Q: What does r2SCAN give for BaO₆PdRh in #149?
A: The centroid of the phonon DOS is 350 cm^-1, the Debye temperature from the mean phonon frequency is 672 K, the largest phonon DOS gap is 121 cm^-1, the zero-point vibrational energy is 65.1 meV/atom and the specific heat cv at 298 K is 0.388 J g⁻¹ K⁻¹.